Zr2Si4CGe5 [P3m1] by PBE -> formation energy 0.28 eV per atom
ordered Ta₀.₂₅Nb₀.₇₅N [#187] by PBE -> formation energy -1.17 eV per atom
Mg3 P1 [#221] by LDA -> formation energy -0.17 eV per atom
BaSr2Ti3O9 [Cmmm] by PBEsol -> formation energy -3.26 eV per atom
CuAl3 [P-3m1] by PET-OMAD-S (machine-learned potential) -> formation energy -0.03 eV per atom
H1 I1 V1 [#194] by PBEsol -> formation energy 0.05 eV per atom
cubic perovskite potassium trifluoroferrate(II) by PBEsol -> formation energy -2.25 eV per atom
Ga1 Mo1 Ta2 [#225] by LDA -> formation energy 0.00 eV per atom
ordered TiSi₀.₆₂₅Ge₀.₃₇₅ [#8] by MACE-MPA-0 (machine-learned potential) -> formation energy -0.61 eV per atom
Hg1 K6 Te4 [#186] by PBE -> formation energy -0.92 eV per atom
Ga1 Mo4 Se8 [#216] by PBEsol -> formation energy -0.62 eV per atom
Nb1 O6 Sr2 Zr1 [#123] by SevenNet-0 (machine-learned potential) -> formation energy -2.99 eV per atom
Fe2 Ni1 [#227] by PBE -> formation energy 0.18 eV per atom
Ti2HF [P-4m2] by PBE -> formation energy -1.09 eV per atom
O6 Si2 Zr1 [#21] by AM05 (remark: doubtful: it includes the strain energy of another functional's geometry) -> formation energy -2.81 eV per atom
stannite-type copper zinc tin selenide by PBEsol -> formation energy -0.37 eV per atom [experiment: Cu2ZnSnSe4 (I-4): formation enthalpy = -391.91 kJ/mol (298 K, calorimetry from elements)]